Calculated properties

When a Zn atom (neighbours O at 1.93, 2.00 and 2.04 Å; H at 1.69 Å; nearest metal Zn at 2.83 Å; 1.64 Å from the defect) at an O vacancy holding one H (charge +1; as H on metal; the missing O was bonded to 1 In, 1 Ga and 2 Zn; nearest metals Zn at 1.6 Å, In at 2.2 Å, Zn at 2.6 Å, Ga at 3.1 Å and In at 3.4 Å) in a-InGaZnO4 model prepared by cooling at 270 K/ps is calculated with r2SCAN ΔSCF (remark: not checked against measurements; a learned potential made the glass; includes a lasting rearrangement of the glass; without the cell's charged background, about 0.2 eV higher per unit of positive charge), the zinc 2p core-level binding energy minus its mean value in the film without defects is 0.08 eV.